Task: estimate the DD-PBE0 on HSE06 geometries result for a pair made of a missing carbon atom and phosphorus replacing carbon in 4H-silicon carbide in P6_3mc, #186 (4H polytype, charge +2, spin 1/2, on the quasi-cubic site of C and the quasi-cubic site of C, about C1 symmetry).
Answer: summed spin population Σρ(C) 0.32 electrons, summed spin population Σρ(P) 0.01 electrons and summed spin population Σρ(Si) 0.68 electrons